formula, system, method, remark, direction-averaged optical permittivity
"tetragonal (P42/nmc) ZrO2 doped with Sr on 3.12% of the cation sites, with compensating vacancies on 1.56% and uncompensated vacancies on 1.56% of the O sites", "no applied stress, one SQS realization with cell contents Zr31SrO62", LDA, not checked against measurements, 5.74
t-Hf0.75Zr0.25O2:Mg (P42/nmc) with 6.25% Mg on the cation sublattice and 3.12% charge-compensating V_O on the O sublattice, "no applied stress, one SQS realization with cell contents Hf23Zr7Mg2O62", r2SCAN+rVV10, "not checked against measurements; the tetragonal cell is distorted, and is tetragonal only on average", 4.68
"ZrO2:La,Mo (12.5 and 6.25 cat%, respectively) in the monoclinic P21/c phase", "no applied stress, one SQS realization with cell contents Zr26La4Mo2O64", r2SCAN+rVV10, not checked against measurements; the monoclinic phase is strongly distorted, 4.98
ZrO2 in the tetragonal P42/nmc phase with 6.25% germanium and 6.25% tin substitution on the cation sublattice, "no applied stress, one SQS realization with cell contents Zr28Ge2Sn2O64", r2SCAN, "not checked against measurements; the cell is held, and may deform if free", 4.95
"HfO2:Mg,Nb (3.12 and 6.25 cat%, respectively) in the monoclinic P21/c phase", "no applied stress, one SQS realization with cell contents Hf29Nb2MgO64", r2SCAN+rVV10, not checked against measurements, 4.67
"Hf0.5Zr0.5O2:Y,V (9.38 and 9.38 cat%, respectively) in the monoclinic P21/c phase", "no applied stress, one SQS realization with cell contents Hf13Zr13Y3V3O64", HSE06, not checked against measurements, 4.51
ZrO2 in the tetragonal P42/nmc phase with 3.12% silicon and 3.12% titanium substitution on the cation sublattice, "no applied stress, one SQS realization with cell contents Zr30SiTiO64", PBEsol, not checked against measurements, 5.54
t-Hf0.75Zr0.25O2:Gd (P42/nmc) with 12.5% Gd on the cation sublattice and 3.12% charge-compensating V_O on the O sublattice, "no applied stress, one SQS realization with cell contents Hf21Zr7Gd4O62", r2SCAN, "not checked against measurements; the tetragonal cell is distorted, and is tetragonal only on average; the cell is held, and may deform if free; nearer to cubic than to tetragonal", 4.69
polar orthorhombic (Pca21) Hf0.5Zr0.5O2 with Y on 12.5% of the cation sites and Mo on 6.25% of the cation sites, "no applied stress, one SQS realization with cell contents Hf13Zr13Y4Mo2O64", LDA, not checked against measurements, 5.48
polar orthorhombic (Pca21) ZrO2 with Ba on 6.25% of the cation sites and Nb on 12.5% of the cation sites, "no applied stress, one SQS realization with cell contents Zr26Nb4Ba2O64", r2SCAN+rVV10, not checked against measurements, 5.24
"ZrO2:Sr,Nb (3.12 and 6.25 cat%, respectively) in the monoclinic P21/c phase", "no applied stress, one SQS realization with cell contents Zr29Nb2SrO64", HSE06, not checked against measurements, 4.56
P42/nmc-phase ZrO2 whose cation sites are 3.12% La and whose anion sites are 1.56% H, "no applied stress, one SQS realization with cell contents Zr31LaO63H", HSE06, not checked against measurements, 4.73
"Pca2_1 Hf0.5Zr0.5O2:(Gd,Ti) with 6.25% Gd and 3.12% Ti on the cation sublattice and 1.56% charge-compensating V_O on the O sublattice", "no applied stress, one SQS realization with cell contents Zr15Hf14Gd2TiO63", LDA, not checked against measurements, 5.32
t-ZrO2:Sc (P42/nmc) with 12.5% Sc on the cation sublattice and 3.12% charge-compensating V_O on the O sublattice, "in-plane cell vectors of the polar phase's (111) plane scaled by +2% biaxial strain, own orientation of lowest energy, one special quasi-random Zr28Sc4O62 cell", PBEsol, "not checked against measurements; the tetragonal cell is distorted, and is tetragonal only on average", 5.39
monoclinic (P21/c) Hf0.5Zr0.5O2 with Sc on 6.25% of the cation sites and Cl on 3.12% of the anion sites, "stress-free, one quasi-random Hf15Zr15Sc2O62Cl2 cell", r2SCAN, not checked against measurements, 4.77
P42/nmc-phase ZrO2 whose cation sites are 6.25% Y and whose anion sites are 3.12% H, "no applied stress, one SQS realization with cell contents Zr30Y2O62H2", PBEsol, not checked against measurements, 5.55
polar orthorhombic (Pca21) HfO2 with Ba on 3.12% of the cation sites and Mo on 3.12% of the cation sites, "stress-free, one quasi-random Hf30BaMoO64 cell", HSE06, not checked against measurements, 4.48
P42/nmc-phase Hf0.5Zr0.5O2 whose cation sites are 6.25% La and whose anion sites are 3.12% H, "no applied stress, one SQS realization with cell contents Hf15Zr15La2O62H2", r2SCAN+rVV10, not checked against measurements, 4.93
"HfO2:Ca,W (6.25 and 6.25 cat%, respectively) in the monoclinic P21/c phase", "no applied stress, one SQS realization with cell contents Hf28Ca2W2O64", r2SCAN, not checked against measurements, 4.65
polar orthorhombic (Pca21) ZrO2 with Mg on 6.25% of the cation sites and Mo on 6.25% of the cation sites, "no applied stress, one SQS realization with cell contents Zr28Mg2Mo2O64", HSE06, not checked against measurements, 4.71
Ho-substituted m-phase ZrO2 (P21/c) with a Ho cation fraction of 18.8% and a compensating O-vacancy fraction of 4.69%, "no applied stress, one SQS realization with cell contents Zr26Ho6O61", LDA, not checked against measurements, 5.03
"HfO2:Ca,Ta (3.12 and 6.25 cat%, respectively) in the monoclinic P21/c phase", "no applied stress, one SQS realization with cell contents Hf29Ta2CaO64", HSE06, not checked against measurements, 4.29
"vacancy-compensated monoclinic P21/c HfO2 (12.5 cation% Y, 3.12% of O sites vacant) with the dopants in successively filled adjacent cation layers perpendicular to [010] of the polar phase", "Hf28Y4O62 periodic cell, no epitaxial constraint, relaxed lattice", PBEsol, not checked against measurements, 4.82
"P42/nmc-phase HfO2 with 12.5% La and 6.25% Si cation substitution, compensated by vacancies on 3.12% of the O sites", "no applied stress, one SQS realization with cell contents Hf26La4Si2O62", PBEsol, "not checked against measurements; the tetragonal cell is distorted, and is tetragonal only on average", 4.93
"HfO2:La,V (3.12 and 3.12 cat%, respectively) in the monoclinic P21/c phase", "no applied stress, one SQS realization with cell contents Hf30LaVO64", HSE06, not checked against measurements, 4.34
ZrO2 in the tetragonal P42/nmc phase with 3.12% silicon and 3.12% cerium substitution on the cation sublattice, "no applied stress, one SQS realization with cell contents Zr30SiCeO64", r2SCAN+rVV10, not checked against measurements, 5.12
Hf0.5Zr0.5O2 in the tetragonal P42/nmc phase with 3.12% magnesium and 6.25% tantalum substitution on the cation sublattice, "no applied stress, one SQS realization with cell contents Zr15Hf14Ta2MgO64", HSE06, "not checked against measurements; the tetragonal cell is distorted, and is tetragonal only on average", 4.57
polar orthorhombic (Pca21) Hf0.5Zr0.5O2 with Ba on 6.25% of the cation sites and Nb on 12.5% of the cation sites, "stress-free, one quasi-random Hf13Zr13Nb4Ba2O64 cell", r2SCAN, not checked against measurements, 5.06
monoclinic (P21/c) Hf0.5Zr0.5O2 with Tm on 12.5% of the cation sites and compensating vacancies on 3.12% of the O sites, "stress-free, one quasi-random Hf14Zr14Tm4O62 cell", LDA, not checked against measurements, 4.98
"selenium-substituted monoclinic Hf0.5Zr0.5O2, space group P21/c, with Se on 6.25% of anion sites", "no applied stress, one SQS realization with cell contents Hf16Zr16O60Se4", r2SCAN, not checked against measurements, 5.39
"tetragonal (P42/nmc) ZrO2 doped with Mg on 3.12% of the cation sites, with compensating vacancies on 1.56% and uncompensated vacancies on 1.56% of the O sites", "no applied stress, one SQS realization with cell contents Zr31MgO62", HSE06, not checked against measurements, 4.85
"Hf0.5Zr0.5O2:Y,P (3.12 and 3.12 cat%, respectively) in the monoclinic P21/c phase", "no applied stress, one SQS realization with cell contents Hf15Zr15YPO64", LDA, not checked against measurements, 5.04